First-principles data

trigonal Cl6Li2Sn (P-31m, trigonal) was studied in r2SCAN+rVV10, where its net spin moment equals 0.00 μB per atom.
Within derived from diffusion Monte Carlo on cohesion (with LDA's fixed nodes) and from the RPA on formation and cohesion (on r2SCAN's orbitals), Al5O3N3 (Pmm2) is found to have an amount by which the random phase approximation underestimates the cohesive energy of 0.25 eV/atom.
Within DFT (r2SCAN), orthorhombic Ge4Mn4Zr3 (Immm, orthorhombic) is found to have a maximum on-site magnetic moment of 3.29 μ_B, a magnetization of 0.00 T, a magnitude of the spin polarisation of the Fermi-level density of states of 0.00 % and an energy advantage of parallel spin alignment over the best alternative arrangement of -79 meV per magnetic atom.
Within DFT (r2SCAN), tetragonal AlCo4Fe3 (P4/mmm, tetragonal) is found to have a bulk modulus B0 of 203 GPa.